Calculated properties

1. amorphous In-Ga-Zn-O (In:Ga:Zn = 2:1:3), Zn atom (bonded to 4 O at 1.89 to 2.15 Å), defect-free quenched configuration #7: LAK on r²SCAN geometries (remark: such values missed their lab check; a learned potential made the glass) C_Q(⁶⁷Zn) -25.7 MHz
2. alpha-alumina (R-3c), Zn_Al–H_i, total spin moment of 0 μB in the 0 charge state and 1 μB in the -1 charge state, with a metastable structure in the -1 charge state: DFT-r2SCAN (remark: one charge is never the lowest (negative U); such values missed their lab check) ΔE_rel at q = 0, initial geometry q = -1 4.30 eV
3. chlorinated rutile TiO2(110), with 2.6 terminal Cl and 2.6 bridging Cl per nm², etch step *TiCl + HF(g) → *TiCl-F + H (on 1 O) (HF splitting its H-F bond), 1.15 nm² cell: ωB97M-V//r²SCAN+rVV10 (remark: not checked against measurements; includes the strain of a crowded layer; sensitive to the slab's thickness) reactant adsorption energy before reaction (negative means binding) -0.90 eV
4. substitutional boron on an tungsten site in a-W50Si20N30, average over sites: RPBE on r²SCAN geometries (remark: not checked against measurements; a learned potential made the glass; some hops don't start from their lowest state; some hops differ from the host atom's; only 2 sites gave a value; sites were chosen for an easy hop of the host's atom) impurity–vacancy binding energy with a neighboring V_W (positive values mean attraction) -0.10 eV, vacancy-mechanism activation energy referenced to W self-diffusion, ΔE_m − E_b with E_b positive for attraction 0.26 eV
5. one O atom on free-standing monolayer h-BN with a four-atom hole (one N and its three neighbours) whose 6 rim atoms are replaced by O: HSE06-D3(BJ) on r²SCAN+rVV10 geometries (remark: r2SCAN+rVV10 missed the one such barrier measured; the top is that of leaving the landing site, not of the opening itself; changing places with one of the sheet's atoms may be far easier; partly strain, at r2SCAN+rVV10's lattice constant) energy of the membrane-crossing transition state relative to the separated atom and sheet -0.03 eV, energy of the penetration transition state referenced to ½ O2 2.65 eV, energy relative to an adatom on the pristine sheet, at the transition state for passing through 1.37 eV
6. (0001)-oriented LaF3 surface, ligand transfer F* + Zn(CH3)2 → CH3* + ZnF(CH3), which hands CH3 to a top La atom (originally bonded to 9 F), surface unit cell of 1.33 nm²: transition-state theory on RPBE//r²SCAN+rVV10 (remark: r2SCAN+rVV10 missed its lab check on barriers; a lower path may exist) log10 of the gas-surface reaction rate per open site in s⁻¹ at 1 Torr and 150 °C, gas phase as the initial state -22.9, log10 of the gas-surface reaction rate per open site in s⁻¹ at 1 Torr and 250 °C, gas phase as the initial state -18.2, log10 of the gas-surface reaction rate per open site in s⁻¹ at 1 Torr and 350 °C, gas phase as the initial state -15.0
7. α-quartz silica, F_O–Hf_Si, total spin moment of 1 μB in the 0 charge state and 0 μB in the -1 charge state, with a metastable structure in the -1 charge state: HISS (remark: it has rearranged away from the named sites; one charge is never the lowest (negative U); this method missed its lab check) acceptor level (0/-) above E_v 5.34 eV, acceptor level (0/-) below E_c 3.64 eV
8. a-HfO2 with each replaced O exchanged for 2 Cl, 2.5 per nm², starting from the bare surface, recoil ejection of HfCl from the surface, outward-normal kick to the whole HfCl group incl. shared ligands, 3 Hf-O, 3 Hf-Cl and 1 Cl-Hf bonds to the surface, Hf 3.63 Å below the highest atom, 1.19 nm² cell, 0 K, one trajectory, 19.79 eV recoil, departing fragment = kicked atoms plus ligands that stayed on them, minus any that broke away: r²SCAN molecular dynamics (remark: may be off, as the trajectory didn't conserve energy well; a learned potential made the glass) maximum restoring force on the departing fragment 7.88 eV/Å, vertical rise of the escaping fragment at the force maximum 0.84 Å
9. amorphous oxide of Ga and Zn in the atomic ratio 1:5, O atom (neighbours Zn at 1.87 Å (which has 4 O), Ga at 1.87 Å (3 O), Zn at 1.91 Å (4 O); 2.42 Å from the defect) at an O vacancy (charge 0; the missing O was bonded to 1 Ga and 3 Zn; nearest metals Ga at 1.5 Å, Zn at 1.6 Å, Zn at 2.7 Å, Zn at 2.8 Å and Zn at 3.1 Å): DFT-r2SCAN (remark: such values missed their lab check; a learned potential made the glass) ¹⁷O C_Q 4.39 MHz, electric field gradient asymmetry parameter 0.42
10. amorphous In-Ga-Zn-O (In:Ga:Zn = 3:2:1), Ga atom (bonded to 5 O; 3.32 Å from the defect) at an O vacancy (charge +2; the missing O was bonded to 1 In, 1 Ga and 1 Zn; nearest metals Ga at 2.1 Å, Zn at 2.1 Å, In at 2.2 Å, Ga at 3.1 Å and Ga at 3.3 Å): DFT-r2SCAN (remark: not checked against measurements; a learned potential made the glass; without the cell's charged background, about 0.2 eV higher per unit of positive charge; with the core hole its sign may differ) Ga 1s binding energy shift in the initial-state approximation, relative to the Ga mean in the pristine film 0.29 eV, defect-induced initial-state shift in the Ga 1s binding energy of the same atom 0.23 eV
11. reaction Al(CH3CH(CH2)CH3)(acac)* → Al(CH3CH(CH2)CH3)* + acac* on Al-terminated NiAl(100), acac: acetylacetonate: harmonic transition-state theory on RPBE//rev-vdW-DF2 log10 of the rate constant of the forward reaction in s⁻¹ at 200 °C 5.5, log10 of the rate constant of the forward reaction in s⁻¹ at 300 °C 6.9, log10 of the rate constant of the forward reaction in s⁻¹ at 400 °C 7.9, log10 of the site-normalized backward rate constant in s⁻¹ at unit coverages, 300 °C 4.7
12. solid Os(C9H12)(C6H10)(CO) (C9H12 has SMILES C1=CC2CC=CC(C1)C2, C6H10 has SMILES C=C(C)C(=C)C), molecular crystal, SG P-1, 2 f.u./primitive cell, hypothetical packing modeled on the Ru analog: PBE0-D4//rev-vdW-DF2 (remark: the same calculation in rev-vdW-DF2 missed its lab check on differences between like compounds) magnitude of the static lattice energy (vibrations neglected) 95.5 kJ/mol, Δ_subH at 298 K 91.3 kJ/mol, van der Waals (D4) contribution to the static-lattice sublimation energy 111.7 kJ/mol
13. amorphous oxide of Ga and Zn in the atomic ratio 1:2, Zn atom (bonded to 4 O; 2.72 Å from the defect) at an O vacancy holding two H (charge +2; as one H on metal and a hydroxyl; the missing O was bonded to 2 Ga and 1 Zn; nearest metals Ga at 1.9 Å, Ga at 1.9 Å, Ga at 2.9 Å, Zn at 3.0 Å and Zn at 3.3 Å): DFT-r2SCAN (remark: such values missed their lab check; a learned potential made the glass) C_Q(⁶⁷Zn) 17.0 MHz, electric field gradient asymmetry parameter 0.81
14. short-circuited Rh/o-Hf0.5Zr0.5O2/Rh heterostructure (polar Pca2_1 phase, all layers (111)-oriented), 6 cation planes thick, ordered alloy, fcc Rh strained to fit the film, abrupt single-domain model, polarization counted from cubic fluorite, with 1/2 H added for each outermost cation at its top interface, polarized toward the top interface: TASK on r²SCAN+rVV10 geometries (remark: not checked against measurements) E_⊥ in the film (normal to the film plane, negative if opposing P) 0.7 MV/cm
15. zinc-blende ZnS (F-43m), vacancy of S next to a vacancy of Zn, charge -2, atom: Zn with 3 S at 2.44 to 2.47 Å and 2 Zn at 2.82 Å, 1.8 Å from the defect: PBEsol ΔSCF on r²SCAN geometries (remark: such values missed their lab check, which had only other elements) ΔBE(Zn 2p) vs. defect-free bulk -0.64 eV
16. diamond cubic silicon, Co_i defect, defect charge +1, spin moment 2 μ_B, concentration 1·10²⁰ cm⁻³, neglecting scattering by free electrons and holes: HSE06 (partly with r²SCAN force constants) + T-matrix and Boltzmann transport (remark: the same calculation in r2SCAN missed its lab check on dopants that give free carriers; leaves out scattering by the defect's spin or reorientation) phonon thermal conductivity at 300 K including only the defect's force-constant perturbation and not its mass 149 W/m-K
17. interfacial N dangling bond backed by two Si and one Al, with H added, in Si3N4 on the polar faces of Al0.25Ga0.75N, interface 1, a-Si3N4 on the metal face of Al0.25Ga0.75N(0001), 1.1 Å into the Si3N4: DFT-r2SCAN (remark: one site in one model; a lower structure may be missing; not checked against measurements) binding energy of H referenced to interstitial H (5.7 Å into the amorphous Si3N4), Fermi energy at mid-gap of Al0.25Ga0.75N, positive = bound 1.21 eV
18. NH(a) → H(a) + N(a) on the Mo(321) surface with a preadsorbed NH layer of areal density 14.4 nm⁻², 1.11 nm² surface supercell: rev-vdW-DF2 (remark: this method missed its lab check on clean surfaces' barriers; the layer rearranges into a higher form than its reference, and a lower one may exist; the search may have missed a lower arrangement of the layer) forward activation barrier from the adsorbed reactant 0.89 eV, reverse reaction barrier with respect to separately adsorbed products 1.40 eV, ΔE_TS relative to the clean surface (gas-phase reference for both) 0.84 eV
19. polar orthorhombic (Pca21) HfO2 with La on 6.25% of the cation sites and Ta on 6.25% of the cation sites, (001) film at -2% biaxial strain, one quasi-random Hf28La2Ta2O64 cell, uniform polarization reversal with oxygen crossing the cation planes, through Pbcm: r²SCAN+rVV10 (remark: not checked against measurements) activation barrier for ferroelectric switching 135.3 meV per formula unit, total energy change on polarization reversal with the dopant configuration frozen 0.5 meV per formula unit, P_s along c (ΔP/2) 67.6 μC cm⁻²
20. monoclinic zirconia (P21/c), N_i defect, total spin moment of 1 μB in the +4 charge state and 0 μB in the +3 charge state, with a metastable structure in the +3 charge state: DFT-HSE06 (remark: one charge is never the lowest (negative U); the host also self-traps holes; such energies were too low in their lab check) vertical photoionisation energy for hole release from charge state +4 2.71 eV
21. amorphous In-Ga-Zn-O (In:Ga:Zn = 2:1:1), O atom (bonded to 1 In, 1 Ga and 1 Zn; 3.95 Å from the defect) at interstitial H (charge +1; as a hydroxyl; nearest metals Ga at 2.3 Å, In at 2.6 Å, In at 2.8 Å, Ga at 3.1 Å and In at 3.2 Å): HSE06 on r²SCAN geometries (remark: such values missed their lab check; a learned potential made the glass; includes a lasting rearrangement of the glass) ¹⁷O C_Q 6.07 MHz
22. the reaction Si2Cl6* → 2 SiCl3* on Si-terminated tetragonal MoSi2(112) precovered with 9.7 O per nm², 1.24 nm² cell: harmonic transition-state theory on r²SCAN+rVV10//rev-vdW-DF2 (remark: the same calculation in rev-vdW-DF2 missed its lab check on clean surfaces' barriers; the surface itself rearranges; the layer rearranges into a lower form than its reference; counts from the reactant's rearranged layer; the top may be too high, as its layer is in a higher form than the reactant's; the search may have missed a lower arrangement of the layer; may include a further rebuilding of the surface; a lower path may have been missed; only an estimate, as no saddle converged; may be too fast, as any rise to the separated fragments isn't counted) log10 of the rate constant of the forward reaction in s⁻¹ at 200 °C -14.3, log10 of the rate constant of the forward reaction in s⁻¹ at 300 °C -9.7, log10 of the rate constant of the forward reaction in s⁻¹ at 400 °C -6.4
23. amorphous In-Ga-Zn oxide (In:Ga:Zn = 3:1:1), O atom (bonded to 2 In and 1 Zn; 3.01 Å from the defect) at an O vacancy (charge +2; the missing O was bonded to 3 In; nearest metals In at 2.4 Å, In at 2.5 Å, In at 3.0 Å, Zn at 3.1 Å and In at 3.2 Å): LAK on r²SCAN geometries (remark: such values missed their lab check; a learned potential made the glass) ¹⁷O C_Q 5.44 MHz
24. RhCl3···SiF2 reactant complex on the gas-phase insertion pathway to Rh(SiClF2)Cl2, calculated as a singlet: ωB97M-V//ωB97X-D3(BJ) (remark: not checked against measurements; a ground state's spin is unsure) enthalpy at 298 K with respect to the infinitely separated reactants -58.6 kJ/mol
25. the reaction WBr5* → WBr4* + Br* on Si-terminated tetragonal WSi2(112) precovered with 6.4 Cl per nm², 1.24 nm² cell: optB88-vdW//rev-vdW-DF2 (remark: the same calculation in rev-vdW-DF2 missed its lab check on clean surfaces' barriers; the surface itself rearranges; the layer rearranges into a higher form than its reference, and a lower one may exist; the layer has a lower arrangement that the search missed; may include a further rebuilding of the surface) forward activation barrier from the adsorbed reactant 0.16 eV
26. amorphous In-Zn oxide (In:Zn = 1:5), O atom (of a hydroxyl; neighbours Zn at 2.06 Å (which has 4 O), Zn at 2.07 Å (4 O), Zn at 2.09 Å (4 O); H at 0.970 Å; 0.97 Å from the defect) at interstitial H (charge +1; as a hydroxyl; nearest metals Zn at 2.4 Å, Zn at 2.5 Å, Zn at 2.5 Å, Zn at 2.6 Å and Zn at 2.7 Å), 1 eV broadening, energy scale calibrated to ZnO's measured peak: r²SCAN with half a core hole (remark: such values missed their lab check; a learned potential made the glass; includes a lasting rearrangement of the glass) O K-edge onset energy (σ = 0.25 Mb) 533.71 eV, centre of gravity of the oxygen K-edge X-ray absorption spectrum over 528–548 eV 539.89 eV, E_peak (O K-edge XAS, peak 1 of 2) 538.5 eV, O K-edge XAS peak position (peak 2 of 2) 542.7 eV
27. extra O atom at an interstitial site near the amorphous HfO2/amorphous InGaZnO4 interface, interface 2, 0.7 Å into a-InGaZnO4, bonds to 1 Hf + 1 In + 1 O (q = +1) and to 2 Hf + 1 In (q = -2): DFT-HSE06 (remark: one site in one model; one charge is only metastable; the glass itself may hold the carrier; this method missed its lab check; includes rebonding) ΔQ between the relaxed geometries of charge states 0 and -1 7.7 amu^½ Å
28. Ta2C (P-3m1), Fe on C's site, rich limits set by the pure elements or spontaneous vacancies, ignoring other compounds: DFT-r2SCAN (remark: not checked against measurements) defect formation energy of dissolved Fe, Ta-rich chemical potentials, bulk Fe reference 4.91 eV, defect formation energy of dissolved Fe, C-rich chemical potentials, bulk Fe reference 7.10 eV
29. bare Ta(110), ordered monolayer of the thiol C11H22S (R-SH → RS* + ½ H2, R = undec-10-enyl): optB88-vdW on rev-vdW-DF2 geometries (remark: this kind of calculation missed its lab check) energetically most favorable coverage on a per-molecule basis (out of 3.72, 4.35 and 5.21) 3.72 molecules/nm²
30. non-crystalline In2O3, In atom (bonded to 5 O at 2.09 to 2.28 Å), defect-free quenched configuration #7: r²SCAN with semicore states (remark: such values missed their lab check, which had only other elements; a learned potential made the glass) C_Q(¹¹⁵In) 415 MHz
31. interstitial C close to the interface of a nitrided SiO2 layer on 4H-SiC(11-20), 0.9 Å into the 4H-SiC from interface 2, bonded to 1 O at charge +2, bonded to 1 N + 3 Si at charge -2: HISS (remark: one site in one model; the same calculation in HSE06 missed its lab check) ε(+1/0) − E_VBM, 4H-SiC 1.26 eV, ε(0/-1) − E_VBM, 4H-SiC 3.18 eV
32. oxidation of the Ga–As bond in the GaAs cluster model Ga(OH)2(H2O)-AsH2 by HO2⁻ in water, extra explicit H2O: 3, etchant: 1 mol/L, reaction type: multistep oxidation: ωB97M-V/C-PCM//B3LYP-D4 (remark: this method missed its lab check; probably too high, as this functional overestimates saddles with a long O-O bond; includes the metal's uptake of water; the metal may hold too few waters) Gibbs free energy of the 1st TS referenced to reactants at infinite separation, As–O forming and O–O cleaving, T = 25 °C 42.6 kJ/mol